Simulation summary

Calculations on tetragonal RuCo2GeSi2 (P4mm, #99) with HSE yield a N(E) within ~0.2 eV of EF of 0.152 states/eV per atom, a spin polarisation of the electronic states near the Fermi level of 15.76 % and a maximum local spin moment of 1.158 μ_B.

Calculations on hexagonal Y3Ir2NiAl3 (10-10) (P-62m, #189) (12.0 Å thick film) with HSE yield a N(E) within ~0.2 eV of EF of 0.621 states/eV per atom.